Calculated properties

| Formula | Symmetry | Method | Onset of direct absorption at 1 per μm [eV] | Calculated onset above band gap [eV] | Onset of direct absorption at 10 per μm [eV] | Direct absorption at 589 nm [per μm] | Efficiency of an ideal solar cell 0.5 μm thick by direct absorption [%] |
|---|---|---|---|---|---|---|---|
| Ba₆Ca₆Mg(CO₃)₁₃ | No. 146 | r2SCAN shifted to the HSE06 gap | 7.25 | 0.58 | 8.12 | 0.00 | 0.0 |